Crystal; Symmetry; Method; Result
HgCdS2; P-4m2; r2SCAN+rVV10 and r2SCAN; "longitudinal piezoelectric e constant maximised over direction 0.65 C/m²; highest longitudinal piezoelectric charge constant d 14.8 pC/N; highest shear-mode piezoelectric charge coefficient 28.2 pC/N; magnitude of the hydrostatic piezoelectric strain constant 0.0 pC/N; maximum longitudinal piezoelectric voltage coefficient 101 mV m/N; (k_t²)_max 3.3 %"
VRuAs (vanadium ruthenium arsenide); F4̄3m; r2SCAN; "longitudinal piezoelectric e constant maximised over direction 1.82 C/m²; highest longitudinal piezoelectric charge constant d 12.7 pC/N; highest shear-mode piezoelectric charge coefficient 22.0 pC/N; magnitude of the hydrostatic piezoelectric strain constant 0.0 pC/N; maximum longitudinal piezoelectric voltage coefficient 29.3 mV m/N; (k_t²)_max 2.8 %"
B₃AsO₆; C2; r2SCAN; "longitudinal piezoelectric e constant maximised over direction 1.17 C/m²; highest longitudinal piezoelectric charge constant d 19.3 pC/N; highest shear-mode piezoelectric charge coefficient 42.2 pC/N; magnitude of the hydrostatic piezoelectric strain constant 9.0 pC/N; maximum longitudinal piezoelectric voltage coefficient 247 mV m/N; (k_t²)_max 9.9 %"
SrAl₂SiO₃N₂; P2₁2₁2₁; r2SCAN; "longitudinal piezoelectric e constant maximised over direction 0.18 C/m²; highest longitudinal piezoelectric charge constant d 1.4 pC/N; highest shear-mode piezoelectric charge coefficient 4.0 pC/N; magnitude of the hydrostatic piezoelectric strain constant 0.0 pC/N; maximum longitudinal piezoelectric voltage coefficient 14.8 mV m/N; (k_t²)_max 0.1 %"
aluminum nitride; R3m; r2SCAN; "longitudinal piezoelectric e constant maximised over direction 0.90 C/m²; highest longitudinal piezoelectric charge constant d 2.5 pC/N; highest shear-mode piezoelectric charge coefficient 3.4 pC/N; magnitude of the hydrostatic piezoelectric strain constant 0.2 pC/N; maximum longitudinal piezoelectric voltage coefficient 32.0 mV m/N; (k_t²)_max 2.4 %"
Sn4TeS3; Pm; r2SCAN+rVV10 and r2SCAN; "longitudinal piezoelectric e constant maximised over direction 0.81 C/m²; highest longitudinal piezoelectric charge constant d 19.5 pC/N; highest shear-mode piezoelectric charge coefficient 40.2 pC/N; magnitude of the hydrostatic piezoelectric strain constant 10.7 pC/N; maximum longitudinal piezoelectric voltage coefficient 70.1 mV m/N; (k_t²)_max 4.0 %"
CdAlSbSe; R3m; r2SCAN+rVV10 and r2SCAN; "longitudinal piezoelectric e constant maximised over direction 0.25 C/m²; highest longitudinal piezoelectric charge constant d 2.5 pC/N; highest shear-mode piezoelectric charge coefficient 2.4 pC/N; magnitude of the hydrostatic piezoelectric strain constant 2.4 pC/N; maximum longitudinal piezoelectric voltage coefficient 25.1 mV m/N; (k_t²)_max 0.6 %"
Ti-Fe-Rh-Al compound TiFeRhAl; F4̄3m; r2SCAN; "longitudinal piezoelectric e constant maximised over direction 0.88 C/m²; highest longitudinal piezoelectric charge constant d 3.3 pC/N; highest shear-mode piezoelectric charge coefficient 5.7 pC/N; magnitude of the hydrostatic piezoelectric strain constant 0.0 pC/N; maximum longitudinal piezoelectric voltage coefficient 6.8 mV m/N; (k_t²)_max 0.4 %"
AgGaSnTe₄ (silver gallium tin telluride); I4̄; r2SCAN+rVV10 and r2SCAN; "longitudinal piezoelectric e constant maximised over direction 0.18 C/m²; highest longitudinal piezoelectric charge constant d 5.3 pC/N; highest shear-mode piezoelectric charge coefficient 16.6 pC/N; magnitude of the hydrostatic piezoelectric strain constant 0.0 pC/N; maximum longitudinal piezoelectric voltage coefficient 45.3 mV m/N; (k_t²)_max 0.5 %"
MgAl₂Te₄ (magnesium aluminum telluride); I4̄; r2SCAN+rVV10 and r2SCAN; "longitudinal piezoelectric e constant maximised over direction 0.13 C/m²; highest longitudinal piezoelectric charge constant d 2.8 pC/N; highest shear-mode piezoelectric charge coefficient 6.5 pC/N; magnitude of the hydrostatic piezoelectric strain constant 0.0 pC/N; maximum longitudinal piezoelectric voltage coefficient 36.9 mV m/N; (k_t²)_max 0.4 %"
SrAu2SiSe4; I222; r2SCAN+rVV10 and r2SCAN; "longitudinal piezoelectric e constant maximised over direction 0.60 C/m²; magnitude of the hydrostatic piezoelectric strain constant 0.0 pC/N; maximum longitudinal piezoelectric voltage coefficient 204 mV m/N; (k_t²)_max 5.0 %; maximum effective transverse piezoelectric stress constant of a clamped thin film 1.08 C/m²"
MgCoFe₄O₈ (magnesium cobalt iron oxide); R3m; r2SCAN+U and HSE06; "longitudinal piezoelectric e constant maximised over direction 0.20 C/m²; highest longitudinal piezoelectric charge constant d 0.9 pC/N; highest shear-mode piezoelectric charge coefficient 1.8 pC/N; magnitude of the hydrostatic piezoelectric strain constant 0.4 pC/N; maximum longitudinal piezoelectric voltage coefficient 8.4 mV m/N; (k_t²)_max 0.1 %"
Sr₂NbN₃ (strontium niobium nitride); Cmc2₁; r2SCAN; "longitudinal piezoelectric e constant maximised over direction 1.09 C/m²; highest longitudinal piezoelectric charge constant d 22.9 pC/N; highest shear-mode piezoelectric charge coefficient 26.3 pC/N; magnitude of the hydrostatic piezoelectric strain constant 5.2 pC/N; maximum longitudinal piezoelectric voltage coefficient 148 mV m/N; (k_t²)_max 8.7 %"
Ta₄Ir₅Sb₅ (tantalum iridium antimonide); I4̄; r2SCAN; "longitudinal piezoelectric e constant maximised over direction 0.41 C/m²; highest longitudinal piezoelectric charge constant d 2.6 pC/N; highest shear-mode piezoelectric charge coefficient 4.8 pC/N; magnitude of the hydrostatic piezoelectric strain constant 0.0 pC/N; maximum longitudinal piezoelectric voltage coefficient 13.0 mV m/N; (k_t²)_max 0.3 %"
wurtz-stannite AgCd₂GaS₄; -; r2SCAN; "longitudinal piezoelectric e constant maximised over direction 0.38 C/m²; highest longitudinal piezoelectric charge constant d 7.4 pC/N; highest shear-mode piezoelectric charge coefficient 12.1 pC/N; magnitude of the hydrostatic piezoelectric strain constant 1.0 pC/N; maximum longitudinal piezoelectric voltage coefficient 85.7 mV m/N; (k_t²)_max 1.7 %"
rhombohedral Ca3SiO5; R3m; r2SCAN; "longitudinal piezoelectric e constant maximised over direction 0.33 C/m²; highest longitudinal piezoelectric charge constant d 1.3 pC/N; highest shear-mode piezoelectric charge coefficient 1.9 pC/N; magnitude of the hydrostatic piezoelectric strain constant 3.2 pC/N; maximum longitudinal piezoelectric voltage coefficient 8.8 mV m/N; (k_t²)_max 0.4 %"
defect chalcopyrite CdIn2Se4; I-4; r2SCAN+rVV10 and r2SCAN; "longitudinal piezoelectric e constant maximised over direction 0.28 C/m²; highest longitudinal piezoelectric charge constant d 5.9 pC/N; highest shear-mode piezoelectric charge coefficient 11.5 pC/N; magnitude of the hydrostatic piezoelectric strain constant 0.0 pC/N; maximum longitudinal piezoelectric voltage coefficient 63.9 mV m/N; (k_t²)_max 1.3 %"
Mg₂MnSbO₆; P1; r2SCAN+U and HSE06; "longitudinal piezoelectric e constant maximised over direction 0.54 C/m²; highest longitudinal piezoelectric charge constant d 2.8 pC/N; highest shear-mode piezoelectric charge coefficient 6.2 pC/N; magnitude of the hydrostatic piezoelectric strain constant 1.5 pC/N; maximum longitudinal piezoelectric voltage coefficient 26.7 mV m/N; (k_t²)_max 1.2 %"
BaIrTeO₆; P312; r2SCAN and HSE06; "longitudinal piezoelectric e constant maximised over direction 0.14 C/m²; highest longitudinal piezoelectric charge constant d 2.2 pC/N; highest shear-mode piezoelectric charge coefficient 5.0 pC/N; magnitude of the hydrostatic piezoelectric strain constant 0.0 pC/N; maximum longitudinal piezoelectric voltage coefficient 22.4 mV m/N; (k_t²)_max 0.1 %"
BaGaSb (barium gallium antimonide); P3m1; r2SCAN+rVV10 and r2SCAN; "longitudinal piezoelectric e constant maximised over direction 0.91 C/m²; highest longitudinal piezoelectric charge constant d 14.7 pC/N; highest shear-mode piezoelectric charge coefficient 29.7 pC/N; magnitude of the hydrostatic piezoelectric strain constant 8.4 pC/N; maximum longitudinal piezoelectric voltage coefficient 52.1 mV m/N; (k_t²)_max 3.2 %"
GaGeMoO6; P42nm; r2SCAN+U and HSE06; "longitudinal piezoelectric e constant maximised over direction 0.41 C/m²; highest longitudinal piezoelectric charge constant d 1.2 pC/N; highest shear-mode piezoelectric charge coefficient 1.6 pC/N; magnitude of the hydrostatic piezoelectric strain constant 0.1 pC/N; maximum longitudinal piezoelectric voltage coefficient 7.5 mV m/N; (k_t²)_max 0.2 %"
Ag₂HgGeTe₃S; Cm; r2SCAN+rVV10 and r2SCAN; "longitudinal piezoelectric e constant maximised over direction 0.85 C/m²; highest longitudinal piezoelectric charge constant d 50.0 pC/N; highest shear-mode piezoelectric charge coefficient 72.6 pC/N; magnitude of the hydrostatic piezoelectric strain constant 9.7 pC/N; maximum longitudinal piezoelectric voltage coefficient 281 mV m/N; (k_t²)_max 11.0 %"
Ag₂SiSe₃; Cc; r2SCAN+rVV10 and r2SCAN; "longitudinal piezoelectric e constant maximised over direction 0.32 C/m²; highest longitudinal piezoelectric charge constant d 7.1 pC/N; highest shear-mode piezoelectric charge coefficient 14.6 pC/N; magnitude of the hydrostatic piezoelectric strain constant 2.5 pC/N; maximum longitudinal piezoelectric voltage coefficient 77.7 mV m/N; (k_t²)_max 1.3 %"
Sr₂BiIn₃O₈ (strontium bismuth indium oxide); R3m; r2SCAN; "longitudinal piezoelectric e constant maximised over direction 0.80 C/m²; highest longitudinal piezoelectric charge constant d 8.1 pC/N; highest shear-mode piezoelectric charge coefficient 15.7 pC/N; magnitude of the hydrostatic piezoelectric strain constant 4.7 pC/N; maximum longitudinal piezoelectric voltage coefficient 79.8 mV m/N; (k_t²)_max 5.2 %"
YCuZnAs₂ (yttrium copper zinc arsenide); P3m1; r2SCAN; "longitudinal piezoelectric e constant maximised over direction 0.40 C/m²; highest longitudinal piezoelectric charge constant d 10.1 pC/N; highest shear-mode piezoelectric charge coefficient 26.1 pC/N; magnitude of the hydrostatic piezoelectric strain constant 0.6 pC/N; maximum longitudinal piezoelectric voltage coefficient 41.2 mV m/N; (k_t²)_max 0.4 %"
auric oxide; Fdd2; r2SCAN; "longitudinal piezoelectric e constant maximised over direction 0.42 C/m²; highest longitudinal piezoelectric charge constant d 3.8 pC/N; highest shear-mode piezoelectric charge coefficient 8.1 pC/N; magnitude of the hydrostatic piezoelectric strain constant 1.4 pC/N; maximum longitudinal piezoelectric voltage coefficient 43.4 mV m/N; (k_t²)_max 1.4 %"
Hg2CdS3; Cmc21; r2SCAN+rVV10 and r2SCAN; "longitudinal piezoelectric e constant maximised over direction 0.67 C/m²; highest longitudinal piezoelectric charge constant d 16.4 pC/N; highest shear-mode piezoelectric charge coefficient 27.0 pC/N; magnitude of the hydrostatic piezoelectric strain constant 1.3 pC/N; maximum longitudinal piezoelectric voltage coefficient 101 mV m/N; (k_t²)_max 3.3 %"
3R-MoTe2; R3m; r2SCAN+rVV10 and r2SCAN; "longitudinal piezoelectric e constant maximised over direction 0.62 C/m²; highest longitudinal piezoelectric charge constant d 6.5 pC/N; highest shear-mode piezoelectric charge coefficient 13.1 pC/N; magnitude of the hydrostatic piezoelectric strain constant 2.7 pC/N; maximum longitudinal piezoelectric voltage coefficient 41.3 mV m/N; (k_t²)_max 1.7 %"
BaCu2(TeO3)2Cl2; P21; r2SCAN and HSE06; "longitudinal piezoelectric e constant maximised over direction 0.14 C/m²; highest longitudinal piezoelectric charge constant d 2.8 pC/N; highest shear-mode piezoelectric charge coefficient 6.8 pC/N; magnitude of the hydrostatic piezoelectric strain constant 2.0 pC/N; maximum longitudinal piezoelectric voltage coefficient 33.9 mV m/N; (k_t²)_max 0.3 %"
yttrium molybdate; P4̄2₁m; r2SCAN; "longitudinal piezoelectric e constant maximised over direction 0.13 C/m²; highest longitudinal piezoelectric charge constant d 2.1 pC/N; highest shear-mode piezoelectric charge coefficient 5.4 pC/N; magnitude of the hydrostatic piezoelectric strain constant 0.0 pC/N; maximum longitudinal piezoelectric voltage coefficient 28.9 mV m/N; (k_t²)_max 0.2 %"
Ba₂Zn₂O₂TeSe; P3m1; r2SCAN; "longitudinal piezoelectric e constant maximised over direction 0.33 C/m²; highest longitudinal piezoelectric charge constant d 5.7 pC/N; highest shear-mode piezoelectric charge coefficient 11.2 pC/N; magnitude of the hydrostatic piezoelectric strain constant 2.2 pC/N; maximum longitudinal piezoelectric voltage coefficient 53.6 mV m/N; (k_t²)_max 1.2 %"
BaAg₂SnTeSe₃; P1; r2SCAN+rVV10 and r2SCAN; "longitudinal piezoelectric e constant maximised over direction 0.37 C/m²; highest longitudinal piezoelectric charge constant d 11.5 pC/N; highest shear-mode piezoelectric charge coefficient 28.8 pC/N; magnitude of the hydrostatic piezoelectric strain constant 6.3 pC/N; maximum longitudinal piezoelectric voltage coefficient 82.3 mV m/N; (k_t²)_max 2.3 %"